Computed values

Compound, Symmetry, Case, Method, Result
Mn5Ga2B2, Cmce, (100) surface, r²SCAN, specific surface energy 1.81 J/m^2
LaOsO3, No. 62, -, r²SCAN, crystallographic density Dx 9.91 g/cm^3; energy above the convex hull of competing phases 270 meV/atom; cohesion energy 6.30 eV/atom; D(EF) 0.33 per eV per atom